PBEsol run on Ta3MoIr8Co4 (Cm) finished: density of states within about 0.4 eV of the Fermi level = 0.630 states/eV per atom, energy of mixing from TaIr2Co and MoIr2Co in the Ama2 structure = -6.225 meV/atom
SevenNet-0 (machine-learned potential) run on YFeSi (P4/nmm, No. 129), titanium incorporated on the yttrium sublattice, sublattice concentration 1/8 finished: substitution energy = 0.06 eV
HSE06 run on Ni3InN (Pm-3m), Sc substituting for In, 1 in 8 finished: density of states within about 0.4 eV of the Fermi level = 0.210 states/eV per atom
r2SCAN run on ScAgZn2 (Fm-3m, No. 225) finished: lattice constant a = 6.399 Å
PBEsol run on HfTi2MoN4 (P-3m1, No. 164) finished: bulk modulus = 292 GPa
r2SCAN run on BaLaZnNbO6 (P1, No. 1), fluorine incorporated on the oxygen sublattice (site 3 of 6), sublattice concentration 1/24 finished: net spin moment of the cell = 1 μB, largest spin moment on one atom = 0.474 μB
r2SCAN run on MgSc4Al5(101) surface (P4/mmm, No. 123), 9.3 Å thin film finished: density of states within about 0.2 eV of the Fermi level = 0.767 states/eV per atom
r2SCAN run on rutile HfO2 (P42/mnm, No. 136), neutral interstitial oxygen, hafnium-rich, 24 atoms/cell finished: defect formation energy = 7.38 eV
OFR2 run on ordered PbS0.75Te0.25 (Amm2, No. 38), neutral lead-on-tellurium antisite defect, 32-atom supercell, referenced to the pure elements (remark: doubtful: it includes the strain energy of another functional's geometry) finished: defect formation energy = 2.52 eV
HSE06 run on Ta3Al2C (P4132, No. 213), zinc incorporated on the aluminum sublattice, sublattice concentration 1/8 (remark: doubtful: it includes the strain energy of another functional's geometry) finished: substitution energy = 0.30 eV
HSE06 run on Nb6CN2, (10-10) film, about 9 Å thick, orientation given in the ordered crystal's axes, with tungsten in place of the outermost niobium finished: theoretical band gap = 0.00 eV
mBEEF run on La3IrSn3Ge2 (P-62m, No. 189) finished: theoretical band gap = 0.00 eV
HSE06 run on BaIrIn2 (R3m), Sn substituting for In (site 2 of 2), 1 in 16 finished: density of states within about 0.4 eV of the Fermi level = 0.424 states/eV per atom
WC run on ordered MgS0.5Te0.5(11-20) surface (R3m, No. 160), 12.8 Å thin film (remark: doubtful: it includes the strain energy of another functional's geometry) finished: surface energy = 0.39 J/m²
N12 run on Y2CuAs2, (11-20) film, about 8 Å thick (on the ordered crystal's own axes), with Li for the outermost Cu finished: density of states within about 0.2 eV of the Fermi level = 0.518 states/eV per atom
r2SCAN+SOC run on ZrAuCu4 (F-43m, No. 216), neutral gold-on-copper antisite defect, 24-atom supercell, referenced to the pure elements finished: defect formation energy = 0.07 eV